Simulation summary

AFE Pbca Hf₀.₅Zr₀.₅O₂ containing substitutional C (3.12% of anion sites) and compensating O vacancies (3.12% of O sites), cell and ions relaxed to zero stress, single Hf₁₆Zr₁₆C₂O₆₀ SQS cell by DFT-PBEsol (remark: not checked against measurements) -> shortest lattice parameter of the pseudocubic cell 5.038 Å, second-longest pseudocubic lattice parameter 5.082 Å, longest pseudocubic axis 5.210 Å
B interstitial near the SiO₂/Si₃N₄ interface, 1.1 Å into the amorphous Si3N4 from interface 2, bonded to 1 N + 2 O at charge +3, bonded to 1 N + 1 O + 1 Si at charge -1 by hybrid DFT (HSE06) (remark: one site in one model; a metastable level; includes a wider rearrangement of the stack; its rebonding leaves an atom further out short of a bond; the defect moves or rebonds away from this site; this method missed its lab check) -> defect level (+3/+2) above E_V of a-Si₃N₄ 1.82 eV, trap depth below the conduction band of amorphous Si₃N₄, +3/+2 transition 2.63 eV, defect level (+3/+2) above E_V of a-SiO₂ 4.15 eV, trap depth below the conduction band of amorphous SiO₂, +3/+2 transition 3.32 eV
B substituting for W in amorphous W₆₄B₂₀N₁₆, mean of the per-site values by DFT (r2SCAN) (remark: not checked against measurements; a learned potential made the glass; only 1 site gave a value; sites were chosen for an easy hop of the host's atom) -> binding energy to a neighboring W vacancy (positive = attractive) 0.21 eV, activation energy of the vacancy hop relative to that of W itself (difference in barriers minus vacancy binding) 0.02 eV
amorphous In-Ga-Zn-O (In:Ga:Zn = 3:2:1), O atom (bonded to 2 In and 2 Ga; 3.66 Å from the defect) at an O vacancy (charge 0; the missing O was bonded to 3 In and 1 Ga; nearest metals Ga at 1.6 Å, In at 2.0 Å, In at 2.6 Å, In at 2.6 Å and In at 3.6 Å) by LAK on r2SCAN geometries (remark: such values missed their lab check; a learned potential made the glass) -> ¹⁷O quadrupole coupling C_Q (eQV_zz/h) 1.78 MHz
ZrSSe(Se-Zr-S)/SnS₂ on sliding AbC AcB → AbC BaC, ZrSSe on top and its atoms listed from the bottom, anion positions in capital letters, lowest plane first, strained to remove the lattice mismatch by HSE06-D3(BJ) on r2SCAN+rVV10 geometries (remark: not checked against measurements) -> change in the electrostatic potential step (top vacuum minus bottom vacuum) -93.3 mV, switchable 2D polarisation (half the magnitude of the change in vertical dipole per unit area) 0.413 pC/m
amorphous Ga-Zn oxide (Ga:Zn = 1:2), Ga atom (with a share of the trapped electrons; neighbours O at 1.89, 1.96 and 1.97 Å; nearest metal Zn at 2.41 Å; 5.71 Å from the defect) at interstitial H (charge -1; as a hydroxyl; nearest metals Zn at 2.2 Å, Zn at 2.4 Å, Zn at 2.4 Å, Zn at 2.5 Å and Zn at 2.6 Å) by LAK ΔSCF on r2SCAN geometries (remark: not checked against measurements; a learned potential made the glass; metals trap two of the electrons, and in HSE06 such forms are almost never as stable as charge +1; includes a lasting rearrangement of the glass; without the cell's charged background, about 0.2 eV higher per unit of positive charge) -> Ga 2p BE shift vs. mean Ga BE of the defect-free film -0.45 eV
outward diffusion of H at the Si/Ti-terminated C54-TiSi2(131) surface, axes a < b < c, 1.4 H atoms/nm², from its most stable site 2.15 to 4.3 Å deep to that up to 2.15 Å deep, no tunneling by BEEF-vdW + harmonic transition-state theory on rescaled rev-vdW-DF2 geometries and vibrations (remark: not checked against measurements) -> log₁₀ k (T = 200 °C, k in s⁻¹) 9.8, log₁₀ k (T = 300 °C, k in s⁻¹) 10.5, log₁₀ k (T = 400 °C, k in s⁻¹) 10.9
C (Fd3̄m), substitutional zirconium dopant, charge +1, spin 1/2, about Cs symmetry, nucleus: C with 4 C at 1.51 to 1.54 Å, 3.61 Å from the atom with the most spin, mean of 2 alike by r2SCAN on HSE06 geometries (remark: in a test radical the isotropic part was over 25% off the all-electron value) -> A_iso(¹³C) 7.27 MHz, ¹³C anisotropic hyperfine parameter b (A∥ = a + 2b) 1.43 MHz
a-Ga₂O₃, O atom (bonded to 3 Ga; 3.49 Å from the defect) at interstitial H (charge -1; as H on metal; nearest metals Ga at 1.5 Å, Ga at 2.6 Å, Ga at 3.4 Å, Ga at 3.4 Å and Ga at 3.5 Å) by LAK on r2SCAN geometries (remark: such values missed their lab check; a learned potential made the glass; usually not the lowest form at this charge) -> ¹⁷O quadrupole coupling C_Q (eQV_zz/h) 5.14 MHz
OH-terminated amorphous InGaZnO₄ (6.9 OH/nm²), reaction O-SnBr3* + H2O → O-SnBr2(OH)* + HBr (co-reactant's ligand exchange; following O-H* + SnBr4 → O-SnBr3* + HBr; the grafted Sn is bonded to three O of the surface), 1.16 nm² slab cell by r2SCAN+rVV10 (remark: not checked against measurements; one patch of a glass that a learned potential made) -> adsorption energy before reaction (negative if bound) -1.16 eV, ΔE_rxn from the separated reactants to the separated products, at the most favourable site found 0.32 eV
wurtzite AlN, complex of substitutional magnesium on the aluminum site and a missing aluminum atom, net magnetization 2 μB (q = +2), 1 μB (q = +1), metastable geometry for q = +1 by hybrid DFT (HSE06) (remark: the same atoms are lower as another defect; one charge is never the lowest (negative U)) -> total mass-weighted distortion ΔQ (+2/+1) 1.15 amu^½ Å, largest atomic displacement between the +2 and +1 charge states 0.11 Å
a 6-atom Zn cluster on bare TiC(100), unreacted with the surface by RPBE (remark: the same calculation in r2SCAN+rVV10 missed its lab check; a larger cell may hold a lower, longer shape) -> E(heaped or upright) − E(flat-lying) 0.02 eV
ordered Hf₀.₅Zr₀.₅O₂ (Pc), complex of substitutional tungsten on the hafnium site and substitutional yttrium on the zirconium site, polar orthorhombic phase, Hf and Zr in alternate (001) planes, charge -1, spin 1, about C1 symmetry, nucleus: Y with 8 O at 2.18 to 3.06 Å, part of the defect, 3.74 Å from the atom with the most spin by r2SCAN on HSE06 geometries -> net unpaired spin inside the atomic Voronoi polyhedron 0.004 electrons
gas-phase ligand exchange Ni(dmap)2 + Si2H6 → NiH(dmap) + CH3N(CH3)CH2CH(CH3)OSiH2SiH3, dmap: 1-dimethylamino-2-propoxide by ωB97M-V//ωB97X-D3(BJ) (remark: not checked against measurements) -> TS enthalpy at 298 K vs. separated reactants (triplet path, step 1 of 2) 6.6 kJ/mol
AlTi₂C (P6₃/mmc), interstitial argon diffusion, on the way Ar takes a site of Al and pushes that atom out, at the highest saddle for diffusion within the (001) plane, Ar next to 2 Ti and 3 Al, host Al displaced off the lattice sites by DFT (r2SCAN) -> net Bader charge of argon -0.31 e, volume of the Ar atom's Bader basin 18.6 Å³
diamond cubic Si (Fd-3m), Bi on Si's site next to a vacancy of Si, in its lowest form at each charge by DD-r2SCAN (remark: the spin is unsure) -> E(+1/0) - E_VBM 0.14 eV, rate of change with pressure of E_T − E_V for the (+1/0) level -1 meV/GPa, pressure derivative of the (+1/0) level depth below the conduction-band minimum -16 meV/GPa
amorphous Al₂O₃ surface at a coverage of 7.2 OH per nm², Cl atom (bonded to Nb; one of 5 alike) of intact adsorbed NbCl5, θ = 0.90 nm⁻² by HSE06 ΔSCF on r2SCAN+rVV10 geometries (remark: not checked against measurements; one small patch, and a learned potential made the glass; the surface is metastable, as it has a lower form) -> E_B(Cl 2p3/2) minus mean E_B of the 5 Cl bonded to Nb in gaseous NbCl₅ -1.74 eV
diamond-cubic Ge, substitutional manganese dopant, at the measured lattice, charge -1, spin 2, about Cs symmetry, nucleus: Ge with 3 Ge at 2.43 to 2.45 Å and 1 Mn at 2.50 Å, 2.5 Å from the atom with the most spin by hybrid DFT (HSE06) (remark: the isotropic part lacks core polarization) -> isotropic component of the germanium-73 hyperfine tensor 13.0 MHz, anisotropic ⁷³Ge hyperfine coupling constant b (A∥ = a + 2b) 2.99 MHz
Pt(111), with a quarter layer of O in fcc hollows (2×2), surface Pt atom (bonded to O and 9 Pt, and to C of the adsorbate; 0.8 Å below the adsorbate-free surface's top heavy atom) beside the adsorbed product of the step RuCp2 → Ru(C5H5)* + C5H5*, coverage 0.94 per nm² by RPBE ΔSCF on r2SCAN+rVV10 geometries (remark: its lab check passed, but had no case like this; the program warned about the relaxation's electronic state; the product may have lower forms) -> Pt 4f7/2 binding energy (referenced to the Fermi level, calibrated to one measured line) 71.51 eV, Pt 4f7/2 BE shift from the substrate signal 0.45 eV
a-HfO₂ on monolayer MoS₂, O vacancy (charge +2; 1.1 Å into the amorphous HfO2 from the interface; nearest its centre are O at 1.1 Å, Hf at 1.9 Å and Hf at 2.5 Å) in a stack by PBEsol on HSE06+D3(BJ) geometries (remark: atoms' shifts narrowly missed their lab check; one small model of the interface; the defect has rebonded away from its first site) -> defect-induced initial-state Hf 4f core-level shift for one atom 3.0 Å from the defect center 0.62 eV, defect-induced initial-state O 1s core-level shift for one atom 3.1 Å from the defect center 0.59 eV, defect-induced initial-state O 1s core-level shift for one atom 3.2 Å from the defect center 0.37 eV, defect-induced initial-state O 1s core-level shift for one atom 3.3 Å from the defect center 0.27 eV, defect-induced initial-state S 2p core-level shift for one atom 3.3 Å from the defect center 0.22 eV, defect-induced initial-state S 2p core-level shift for one atom 3.4 Å from the defect center 0.28 eV
(101) face of α-cristobalite (SiO₂) bearing 4.9 single silanols (≡Si–OH) per square nanometre, reaction O-InMe2* + MeOH → O-InMe(OMe)* + CH4 (co-reactant's ligand exchange; following O-H* + InMe3 → O-InMe2* + CH4; the grafted In is bonded to one O and one OH of the surface), periodic cell with a 1.63 nm² cross section by r2SCAN+rVV10 (remark: not checked against measurements) -> reactant adsorption energy (negative if bound) -0.93 eV, energy of reaction ΔE_r (reactants and products both separated) -0.99 eV, energy of reaction with all products still adsorbed, relative to the isolated reactants -1.12 eV, desorption energy of the gas-phase product 0.12 eV
AlRu (Pm3̄m), pair of substitutional copper (replacing ruthenium) and interstitial carbon atoms, CsCl prototype, 108-site supercell, pair distance 2.25 Å, 4 common host neighbours, C coordinated by 2 Al and 3 Ru by RPBE on rescaled r2SCAN geometries (remark: not checked against measurements) -> binding energy E_b (positive values indicate an attractive interaction) -0.331 eV
near-interface Ga-O bond in amorphous SiO₂/β-Ga₂O₃(2̄01), 0.0 Å into the β-Ga2O3 from interface 1, total charge 0, reaction: Ga-O + HCl → Ga-Cl + H-O by RPBE + transition-state theory with a kT/h prefactor (remark: one path at one site in one model; the bonds that change differ from those named; not checked against measurements) -> log10 of the ZPE-corrected forward rate constant in s⁻¹ at 125 °C -4.3, log10 of the ZPE-corrected forward rate constant in s⁻¹ at 400 °C 3.0, log10 k_r (s⁻¹, ZPE-corrected, T = 125 °C) -5.7, log10 k_r (s⁻¹, ZPE-corrected, T = 400 °C) 2.2
monoclinic HfO₂, complex of substitutional barium on the hafnium site and substitutional carbon on the oxygen site, defect charge +2, O site with CN = 3, host d(O–Hf) = 2.04–2.14 Å by DFT (r2SCAN) -> net Bader charge of one oxygen atom located 2.7 Å from the center of the defect, for the higher-valued of 2 kinds of site there -1.28 e, Bader charge on a single O atom at 2.8 Å from the defect centre -1.28 e, Bader charge on a single O atom at 2.9 Å from the defect centre -1.31 e, Bader charge on a single O atom at 3.0 Å from the defect centre -1.33 e, Bader charge on a single Hf atom at 3.4 Å from the defect centre 2.60 e, Bader charge on a single O atom at 3.4 Å from the defect centre -1.35 e
gaseous tetramethylsilane (SiMe4), Si atom (bonded to 4 C), single molecule in vacuum by all-electron r2SCAN ΔSCF on r2SCAN+rVV10 geometries -> Si 2p3/2 chemical shift referenced to the silicon atom bonded to 4 H in the free SiH₄ molecule -1.46 eV
V₂N (P3̄1m), vacancy-mediated migration of platinum, at a V lattice site with a paired V vacancy, rich limits bounded by the pure elements or by spontaneously forming vacancies, no competing compounds included by RPBE on r2SCAN geometries (remark: the same calculation in r2SCAN missed its lab check; diffusion in real samples may be far faster) -> activation energy for diffusion including vacancy formation in the vanadium-rich limit 4.52 eV, activation energy for diffusion including vacancy formation in the nitrogen-rich limit 3.25 eV
gas-phase oxidative addition Ru(CH3)Cp(CO) + Cl2 → Ru(CH3)CpCl2(CO) by ωB97M-V//ωB97X-D3(BJ) (remark: this method missed its lab check on transition metals' reaction enthalpies) -> ΔH_rxn at 298 K -253.2 kJ/mol, reaction Gibbs free energy (T = 100 °C, p = 1 bar) -188.7 kJ/mol, reaction Gibbs free energy (T = 200 °C, p = 1 bar) -171.5 kJ/mol, reaction Gibbs free energy (T = 300 °C, p = 1 bar) -154.5 kJ/mol, reaction Gibbs free energy (T = 400 °C, p = 1 bar) -137.5 kJ/mol
amorphous In-Ga-Zn-O (In:Ga:Zn = 1:1:4), O atom (neighbours Zn at 1.96 Å (which has 4 O), Zn at 2.04 Å (4 O), Zn at 2.05 Å (4 O), In at 2.14 Å (5 O); 2.43 Å from the defect) at an O vacancy (charge +2; the missing O was bonded to 1 In and 3 Zn; nearest metals Zn at 1.8 Å, Zn at 2.0 Å, Zn at 2.2 Å, In at 2.4 Å and Ga at 3.5 Å) by r2SCAN with a full core hole (remark: such values missed their lab check; a learned potential made the glass) -> O K-edge onset energy relative to that of the same atom in the defect-free cell -0.31 eV, defect-induced shift of the same atom's O K-edge absorption centroid 0.01 eV
x = 1.75 composition of a-SiOₓ modeled by Si₄₀O₇₀, one HF molecule, static structure, most stable location in one simulation box, center-to-nearest-atom distance in undisturbed glass: 2.57 Å, shortest contact: H···O 1.64 Å by r2SCAN+rVV10 (remark: the glass is a bond-switching model) -> atoms-in-molecules (AIM) net molecular charge -0.05 e, guest molecule bond length 0.960 Å, greatest distance moved by any atom of the glass 0.14 Å, glass strain energy 0.09 eV
a P vacancy near the interface of Al2O3 on In-terminated InP(001), 7.9 Å into the InP from interface 2, the lower cation-terminated (001) face of InP against Al2O3, at a site bonded to 4 In by hybrid DFT (HSE06) (remark: one site in one model) -> net magnetic moment (spin only) in charge state 0 1 Bohr magnetons, shortest In-In distance across the vacancy in charge state 0 3.18 Å, Hirshfeld spin population of the most spin-polarized atom, In, charge state 0 0.33 Bohr magnetons
clean Mo(110), O atom (bonded to C and Ru, and to 2 Mo of the surface) of intact adsorbed Ru(acac)3, θ = 0.65 nm⁻² by PBEsol ΔSCF on r2SCAN+rVV10 geometries (remark: not checked against measurements; partly dissociated, with a bond stretched by over 18%; at best metastable, as a reacted form is lower) -> E_B(O 1s) + Φ(adsorbate-free surface) − E_B(O 1s of O bonded to 2 H in gas-phase H₂O) -3.20 eV
Mg-decorated Σ3(111)/[11̄0] coherent twin GB in fcc-Cu, replacing Cu, 1.51 solute atoms per nm² by r2SCAN + Landauer transport (remark: this method missed its lab check on pure metals' clean boundaries; the solute hardly binds there; the solute's site lies off the boundary plane; may not be converged) -> increase in resistance-area product over the clean boundary 0.006 fΩ m², resistance-area product 0.0311 fΩ m², mean reflection coefficient for electrons 3.35 %, Landauer conductance per unit area 1.078 ×10¹⁵ S/m²